DFT results

the gas-phase reaction [LiMe]2 → 2 LiMe by ωB97M-V//PBE0-D3(BJ) → Gibbs free energy of reaction at 700 K and 1 bar 98 kJ mol⁻¹